First-principles data

r2SCAN meta-GGA gives the Te_Si–Au_Si pair in diamond cubic Si [Fd-3m, #227] (net spin moment: 1 μB for charge 0, 0 μB for charge -1) (remark: from an extrapolated curve; such values missed their lab check) a relaxation energy (charge 0, from the geometry of charge -1) of 0.13 eV and a Huang Rhys factor (charge 0, from the geometry of charge -1) of 8.5.
r2SCAN meta-GGA predicts that crystalline InGaZnO4 (R3m) containing 4.9×10²⁰ cm⁻³ of substitutional W on 4% of the Zn positions (Ga, Zn in separate layers, ordered array of neutral dopants, undoped-host r2SCAN cell, site point group 3m, SOC off) (remark: the same calculation in HSE06 missed its lab check) has a theoretical change in the band gap on doping (between the host-like band edges) of -0.011 eV.